At the HSE06 level, hexagonal Y3Au2Ag3 (No. 189) (remark: doubtful: it includes the strain energy of another functional's geometry) shows a formation energy of -0.6 eV/atom. According to PBEsol, monoclinic strontium selenite (0 0 1) (No. 11) (6.2 Å thick film) has a surface energy of 0.3 J/m2. According to vdW-DF, orthorhombic V3C (No. 62) has a density of states within about 0.4 eV of the Fermi level of 0.821 states/eV per atom. At the PBEsol level, monoclinic Ba2VSe3S (No. 4) shows a formation energy of -1.5 eV/atom. At the MS-B86bl level, hexagonal TiPdSi (10-10) (No. 189) (14.7 Å thick film) (remark: doubtful: it includes the strain energy of another functional's geometry) shows a surface energy of 2.1 J/m2. At the HSE06 level, Tl2MnGeCl6 (R-3) (remark: not the ground state; doubtful: it includes the strain energy of another functional's geometry) shows a formation energy of -1.1 eV/atom. At the r2SCAN level, tetragonal Nb2WCrC2 (1 1 0) (No. 99) (8.9 Å thick film) shows a calculated band gap of 0.0 eV. According to PBEsol, Ru_Cd in zinc-blende cadmium selenide (No. 216) (1/16 substitution) (remark: doubtful: the moment doesn't fit the electron count, so bands are partly filled on this k-mesh) has a net spin moment of the cell of 1.75 μB and a largest spin moment on one atom of 0.990 μB. According to LDA, Al_Pt (next to 3 Pt and 3 Te) in mitrofanovite Pt3Te4 (1/12 substitution) has a density of states within about 0.4 eV of the Fermi level of 0.387 states/eV per atom. According to r2SCAN, trigonal MoMnGaC (11-20) (No. 164) (4.4 Å thick film) has a magnetic moment of 0.7 μB/atom. At the r2SCAN level, Sn_Pt in Cr3Si-type V3Pt (1/8 substitution) shows a density of states within about 0.4 eV of the Fermi level of 1.067 states/eV per atom. At the HSE06 level, tetragonal BaMgO2 (No. 129) shows a volume of 15 Å³/atom. According to r2SCAN, Ga_Zn in tetragonal LaPt2Zn2 (No. 139) (10% Ga doping) has a density of states within about 0.4 eV of the Fermi level of 0.443 states/eV per atom. According to r2SCAN, Br substituting for Cl in a sheet of SbSeCl (1 in 12) (remark: doubtful) has an electron affinity of 4.5 eV. According to HSEsol, cubic V2Al3 (No. 213) has a calculated band gap of 0.0 eV. According to r2SCAN, cubic MnIrCoAl (1 1 0) (No. 216) (6.2 Å thick film) has a magnetic moment of 1.3 μB/atom.